Simulation summary

Hf0.5Zr0.5O2 (polar orthorhombic Pca2₁) doped with Ga on 6.25% of the cation sublattice and charge-balanced by vacancies on 1.56% of O sites, (001) film, equibiaxial strain -1%, one SQS realization, cell contents Hf15Zr15Ga2O63 by r2SCAN meta-GGA (remark: not checked against measurements) => lattice constant a 5.211 Å, lattice constant b 4.988 Å, lattice constant c 5.104 Å
gaseous [W(NMe2)5]2 by ωB97M-V//PBE0-D3(BJ) (remark: spin-contaminated; a ground state's spin is unsure) => ground-state spin multiplicity 1
a-In–Ga–Zn–O with cation ratio In:Ga:Zn = 2:1:3, O atom (bonded to 2 Ga and 2 Zn at 1.93 to 2.19 Å), no defects, quench #2 by LAK on r²SCAN geometries (remark: such values missed their lab check; a learned potential made the glass) => quadrupole coupling C_Q of ¹⁷O 3.41 MHz
the transition state of the gas-phase protolysis Zn(C2H5)2 + N2H4 → Zn(NH2NH)(C2H5) + C2H6, singlet path by ωB97X-D3(BJ) => magnitude of the imaginary frequency 1542 cm-1, Zn-H distance (additional bond between the two reactants) 1.85 Å, Zn-H Mayer bond order (additional bond between the two reactants) 0.15, total Hirshfeld charge on the first reactant's atoms 0.07 e
otherwise clean (110)-oriented AlAs surface, reaction PH3(g) + CH3* → PH2* + CH4(g) (exchange with a surface group; the molecule's H atom bonds to the surface group's C atom, and the rest of the molecule stays on the surface) at a surface Al atom, neighbouring As atom carrying H, lateral cell area 1.36 nm² by transition-state theory on rev-vdW-DF2//r²SCAN+rVV10 (remark: not checked against measurements) => log10 of the rate of crossing the barrier in s⁻¹ (from the gas at 1 Torr, per free site, 400 °C) 0.7, log10 of the rate of crossing the barrier in s⁻¹ (from the gas at 1 Torr, per free site, 550 °C) 0.9, log10 of the rate of crossing the barrier in s⁻¹ (from the gas at 1 Torr, per free site, 700 °C) 1.1, log10 of the rate constant of crossing the barrier in s⁻¹ (from the adsorbed state, 400 °C) 4.4, log10 of the rate constant of crossing the barrier in s⁻¹ (from the adsorbed state, 550 °C) 5.8, log10 of the rate constant of crossing the barrier in s⁻¹ (from the adsorbed state, 700 °C) 6.7
cleavage of the Si–H bond in the SiGe cluster model Si(GeH3)F2–H by HF in aqueous solution, 3 added explicit waters, c(etchant) = 1 mol/L, along the associative path by ωB97M-V/C-PCM//B3LYP-D4 (remark: this method missed its lab check) => Gibbs energy of the reactant complex relative to the separated reactants (25 °C) 28.3 kJ/mol, Gibbs energy of the intermediate relative to the separated reactants (adduct, 25 °C) 27.7 kJ/mol, Gibbs energy of the second transition state relative to the separated reactants (Si-H breaks and H transfer, 25 °C) 60.6 kJ/mol, Gibbs energy of the product complex relative to the separated reactants (25 °C) -66.5 kJ/mol
native oxide of tungsten, modeled as amorphous WO3 with 4.1 OH per nm², reaction O-H* + HfCl4 → O-HfCl3* + HCl at a full inhibitor layer of acetic acid (bound by AcOH + OH* → C2H3O2* + H2O; 3.4 per nm²), less one molecule per cell,, 1.46 nm² surface unit cell by r²SCAN+rVV10 (remark: one patch of a glass that a learned potential made) => Bader charge of the reacting H atom at the transition state 0.42 e, Bader charge of the reacting Hf atom at the transition state 2.56 e, Bader charge of the reacting Cl atom at the transition state -0.39 e
vanadium disilicide (P6222), free-standing 0.74 nm thick (10-10) film, 11-layer slab, Si-terminated on both sides, outermost Si–Si interlayer spacing 0.64 Å before relaxation, transport along [1-210] at 300 K by RPBE on rescaled r²SCAN geometries (remark: not checked against measurements) => ballistic conductance per width 2.47 G₀/nm, ballistic conductance per cross-sectional area 0.255 ×10¹⁵ S/m², ratio to the bulk's ballistic conductance per area 0.611, ratio to the bulk's conductivity (at the same constant relaxation time) 0.538
Al2O3 on (0001) GaN, Al atom (bonded to 4 O at 1.86 to 2.05 Å; 1.7 Å from the defect's centre; 4.1 Å into the amorphous Al2O3 from the interface at the Ga face (0001) of GaN) at an O vacancy (charge 0; 3.6 Å into the amorphous Al2O3 from the interface at the Ga face (0001) of GaN) in a stack by HSE06 ΔSCF (remark: atoms' shifts narrowly missed their lab check; one small model of the interface; the glass has partly ordered; the frozen core made Al's shifts 12% off in test molecules) => core-level Al 2p binding-energy shift (relative to the mean line inside the amorphous Al2O3 without the defect) -0.95 eV
polar orthorhombic (Pca21) Hf0.5Zr0.5O2 with Al on 18.8% of the cation sites and compensating vacancies on 4.69% of the O sites, stress-free, one quasi-random Hf13Zr13Al6O61 cell, single domain, axis 1 the long one and 3 along the polarization as counted from fluorite by HSE06 hybrid DFT (remark: not checked against measurements) => elastic constant C44 77 GPa, elastic constant C55 61 GPa, elastic constant C66 85 GPa
decomposition of CHCCH* to CHC* + CH* on the Si-terminated (10-11) facet of hexagonal-phase MoSi2 by RPBE//rev-vdW-DF2 (remark: not checked against measurements) => reaction energy (each species adsorbed separately) 0.48 eV
amorphous phase of InGaZnO4 (270 K/ps quench), O atom (bonded to 1 Ga and 3 Zn; 2.84 Å from the defect) at interstitial H (charge +1; as a hydroxyl; nearest metals Ga at 2.3 Å, In at 2.5 Å, Ga at 2.5 Å, Zn at 2.6 Å and Ga at 2.7 Å) by r2SCAN meta-GGA (remark: such values missed their lab check; a learned potential made the glass) => quadrupole coupling C_Q of ¹⁷O -3.18 MHz, field-gradient asymmetry η 0.77
isolated slab with 8 metal-atom layers built from bulk P42/nmc HfO2 in the (001) orientation, (a, b, c) = (3.6, 3.6, 5.2) Å for indexing, 2:1 F-for-O exchange on both faces, 2 O replaced per face per 25 Å² cell by r²SCAN+rVV10 (remark: not checked against measurements; the film left that phase as it relaxed, and what it became depends on the search) => change from the bulk in the spacing between cation layers 1 and 2 (counted from the surface, mean of both faces) -1.2 %, change from the bulk in the spacing between cation layers 2 and 3 (counted from the surface, mean of both faces) -2.0 %, change from the bulk in the spacing between cation layers 3 and 4 (counted from the surface, mean of both faces) -1.8 %, change from the bulk in the spacing between cation layers 4 and 5 (counted from the surface, mean of both faces) -1.9 %
hydroxylated α-Al2O3(0001) (15.3 bridging OH/nm²), C atom (in C3H8AlO2; bonded to H, O and 2 C) of the adsorbed product of the step O-AlMe(OiPr)* + H2O → O-Al(OH)(OiPr)* + CH4 (earlier: AlMe2(OiPr) monomer binds at O-H and loses Me as CH4), coverage 0.73 × 10¹⁴ cm⁻² by PBEsol ΔSCF on r²SCAN+rVV10 geometries (remark: not checked against measurements; the product may have lower forms) => core-level C 1s binding-energy shift (relative to C bonded to H, O and 2 C in gaseous AlMe2(OiPr)) -1.39 eV
the gas-phase dissociative electron attachment e⁻ + TaOF2 → TaOF⁻ + F by r²SCAN-D4//ωB97X-D3(BJ) (remark: not checked against measurements) => thermochemical threshold energy at 0 K 5.25 eV
reaction TaCp(CO)2* → TaCp(CO)* + CO* on Al-terminated Al3Ta(110) by optB88-vdW//rev-vdW-DF2 (remark: this method puts whole depositions too far uphill) => reaction energy (each species adsorbed separately) 0.23 eV
NaCl-type GaN with Ge on 12.5% of cation sites, compensated by 4.17% cation-site vacancies, fully relaxed Ga40Ge6N48 supercell, one special quasi-random structure by r2SCAN meta-GGA (remark: not checked against measurements) => lattice constant a 4.220 Å
gas-phase dissociative electron attachment e⁻ + ZnCpEt → ZnEt + Cp⁻ by PBE0-D3(BJ)//ωB97X-D3(BJ) (remark: not checked against measurements) => thermochemical threshold energy at 0 K 1.20 eV
amorphous TiO2 surface with an OH density of 4.1 nm⁻², reaction O-[C6H11]* + HfCl4 → O-HfCl3* + [C6H11]Cl at a full inhibitor layer of 3-hexyne (bound by hexyne + H* → C6H11*; 2.7 per nm²), 1.46 nm² surface unit cell by r²SCAN+rVV10 (remark: not checked against measurements; one patch of a glass that a learned potential made) => reaction energy (from the separated reactants to the adsorbed products) -1.10 eV, reaction energy (from the separated reactants to the separated products) -0.42 eV
gas-phase dissociative electron attachment e⁻ + AlMe2Et → AlMe2 + C2H5⁻ by CCSD(T)//ωB97X-D3(BJ) (remark: not checked against measurements) => thermochemical threshold energy at 0 K 3.53 eV
Y3Al5O12 garnet, tungsten in an interstitial position by HSE06 hybrid DFT (remark: a lower state may be missing; spin-orbit coupling matters here, and is left out; less sure for a partly filled d or f shell; the host's gap may be too narrow; this method missed its lab check) => transition level above valence band (+5/+4) 2.00 eV, transition level below conduction band (+5/+4) 4.29 eV, transition level above valence band (+4/+3) 3.28 eV, transition level below conduction band (+4/+3) 3.01 eV, transition level above valence band (+3/+2) 4.35 eV, transition level below conduction band (+3/+2) 1.94 eV
clean Al(110), recoil ejection of Al from the surface, single trajectory, 4.102 eV recoil of the topmost Al atom along the outward surface normal, 7 Al–Al bonds to the substrate, cell area 0.90 nm², T = 0 K by r²SCAN molecular dynamics => magnetic moment within the Al's atomic spheres (at 9.73 fs) 0.00 μB, magnetic moment within the Al's atomic spheres (at 20.57 fs) 0.00 μB, magnetic moment within the Al's atomic spheres (at 30.44 fs) 0.00 μB, magnetic moment within the Al's atomic spheres (at 43.45 fs) 0.00 μB, magnetic moment within the Al's atomic spheres (at 58.16 fs) 0.00 μB, magnetic moment within the Al's atomic spheres (at 72.36 fs) 0.00 μB
the gas-phase reaction WF6 + Si(OH)(NH2)3 → W(OSi(NH2)3)F5 + HF, second reactant: a molecular model of a silanol on nitride; surface modeled: silicon nitride by ωB97X-D3(BJ) => W-O distance (new bond in the first product) 1.80 Å, W-O Mayer bond order (new bond in the first product) 1.36, Hirshfeld charge on the W in the first product 0.95 e, H-F distance (new bond in the second product) 0.93 Å, H-F Mayer bond order (new bond in the second product) 0.97
SiH4 adsorbate on a substrate-free MoSe2 monolayer, undissociated, 0.66 molecules/nm² by RPBE-D3//r²SCAN+rVV10 (remark: not checked against measurements) => adsorption energy (negative if bound) -0.22 eV